First-principles data

compound  theory  work per unit area to rigidly separate the interface [J m⁻²]  interlayer distance [Å]  WF of the contact [eV]  vacuum-level shift ΔE_vac upon sheet adsorption [eV]
monolayer GaTe on VSe2  r²SCAN+rVV10  0.255  3.58  5.23  -0.308
1L-PtSe2 in contact with NbN (100)  r²SCAN+rVV10  1.63  2.65  3.20  1.50
1L-WS2 in contact with Mg (0001)  r²SCAN+rVV10  0.497  2.74  3.96  0.390
monolayer ZrS3 on Au(111)  r²SCAN+rVV10  0.584  2.84  5.21  -0.418